Computed values

r2SCAN predicts that CuAgB2S4 (space group I-4, no. 82) has a GH of 44.62 GPa, a VRH Young's modulus of 117.9 GPa, a highest Γ-point phonon frequency of the simulation cell of 646.6 cm⁻¹, a CuBS2–AgBS2 mixing energy (I-42d endmembers as reference) of 33.86 meV atom⁻¹, a Hill-averaged Poisson ratio of 0.321 and a polycrystalline P-wave velocity of 6.196 km s⁻¹.

PBEsol gives CuHg2GaTe4 (space group I-42m, no. 121) a GH of 18.72 GPa, a VRH Young's modulus of 49.74 GPa, a single-crystal elastic constant C11 of 62.78 GPa, a single-crystal elastic constant C12 of 40.29 GPa, a single-crystal elastic constant C13 of 40.91 GPa and a single-crystal elastic constant C33 of 65.10 GPa.

PET-OMat-S (machine-learned potential) predicts that Na2MnGeS4 (space group I-4, no. 82) has a GH of 7.42 GPa, a VRH Young's modulus of 20.62 GPa, a highest Γ-point phonon frequency of the simulation cell of 382.3 cm⁻¹, a Hill-averaged Poisson ratio of 0.389, a polycrystalline P-wave velocity of 3.971 km s⁻¹ and a polycrystalline shear wave velocity of 1.691 km s⁻¹.

GFN1-xTB (tight binding) predicts that Pb4SnSe5 (space group C2/m, no. 12) has a GH of 49.13 GPa, a VRH Young's modulus of 126.2 GPa, a Hill-averaged Poisson ratio of 0.285, a polycrystalline P-wave velocity of 4.294 km s⁻¹, a polycrystalline shear wave velocity of 2.355 km s⁻¹ and a θD from the mean sound velocity of 266.8 K.

GFN1-xTB (tight binding) predicts that Al4NPAs2 (space group I-4, no. 82) has a GH of 35.12 GPa, a VRH Young's modulus of 91.00 GPa, a single-crystal elastic constant C11 of 108.7 GPa, a single-crystal elastic constant C12 of 58.09 GPa, a single-crystal elastic constant C13 of 59.32 GPa and a single-crystal elastic constant C33 of 97.83 GPa.

PET-OMAD-S (machine-learned potential) gives TaWTiRu (space group F-43m) a GH of 81.17 GPa, a VRH Young's modulus of 217.5 GPa, a single-crystal elastic constant C11 of 348.9 GPa, a single-crystal elastic constant C12 of 165.5 GPa, a single-crystal elastic constant C44 of 74.83 GPa and a Hill-averaged Poisson ratio of 0.340.

PET-MAD-S 1.6 (machine-learned potential) predicts that Ga2B5N6P (space group R3m, no. 160) has a GH of 154.5 GPa, a VRH Young's modulus of 386.5 GPa, a single-crystal elastic constant C11 of 423.2 GPa, a single-crystal elastic constant C12 of 166.1 GPa, a single-crystal elastic constant C13 of 122.8 GPa and a single-crystal elastic constant C33 of 694.1 GPa.

PET-MAD-S 1.6 (machine-learned potential) predicts that CsRbK2OI2 (space group I4mm) has a GH of 7.86 GPa, a VRH Young's modulus of 19.53 GPa, a single-crystal elastic constant C11 of 27.13 GPa, a single-crystal elastic constant C12 of 9.90 GPa, a single-crystal elastic constant C13 of 4.71 GPa and a single-crystal elastic constant C33 of 22.27 GPa.